Er$_2$Mn$_3$Ru$_4$B$_6$ (R-3m)
functional: DFT (r2SCAN)
noncollinear stabilization energy relative to the most stable collinear configuration: 0.0 meV per magnetic atom
non-collinear energy gain ΔE at fixed cell and atomic positions: 12.4 meV per magnetic atom
stabilisation energy of non-coplanar magnetic order with respect to the lowest-energy planar or collinear order: 0.0 meV per magnetic atom
energy gain of the lowest magnetic state found (collinear or noncollinear) over the trial's own order: 8.5 meV per magnetic atom
stabilization energy of the lowest collinear or noncollinear state relative to the ferromagnet: 101 meV per magnetic atom

CsBi$_5$Fe$_6$O$_{17}$ (C2)
functional: r²SCAN+rVV10
noncollinear stabilization energy relative to the most stable collinear configuration: 4.1 meV per magnetic atom
non-collinear energy gain ΔE at fixed cell and atomic positions: 2.9 meV per magnetic atom
stabilisation energy of non-coplanar magnetic order with respect to the lowest-energy planar or collinear order: 0.0 meV per magnetic atom
energy gain of the lowest magnetic state found (collinear or noncollinear) over the trial's own order: 4.1 meV per magnetic atom
spin-spin angle θ$_{ij}$ of the nearest noncollinear pair: 157 degrees
resultant moment per magnetic site with spin orientations relaxed: 0.00 μ_B

MnAl$_3$ (Pm-3m)
functional: DFT (r2SCAN)
noncollinear stabilization energy relative to the most stable collinear configuration: 22.5 meV per magnetic atom
non-collinear energy gain ΔE at fixed cell and atomic positions: 22.4 meV per magnetic atom
stabilisation energy of non-coplanar magnetic order with respect to the lowest-energy planar or collinear order: 0.0 meV per magnetic atom
energy gain of the lowest magnetic state found (collinear or noncollinear) over the trial's own order: 22.5 meV per magnetic atom
spin-spin angle θ$_{ij}$ of the nearest noncollinear pair: 101 degrees
resultant moment per magnetic site with spin orientations relaxed: 2.08 μ_B

Ti$_3$V$_{10}$O$_{16}$ (Pm-3n)
functional: r²SCAN+U
noncollinear stabilization energy relative to the most stable collinear configuration: 0.5 meV per magnetic atom
non-collinear energy gain ΔE at fixed cell and atomic positions: 4.8 meV per magnetic atom
stabilisation energy of non-coplanar magnetic order with respect to the lowest-energy planar or collinear order: 0.5 meV per magnetic atom
energy gain of the lowest magnetic state found (collinear or noncollinear) over the trial's own order: 0.5 meV per magnetic atom
spin-spin angle θ$_{ij}$ of the nearest noncollinear pair: 125 degrees
resultant moment per magnetic site with spin orientations relaxed: 0.00 μ_B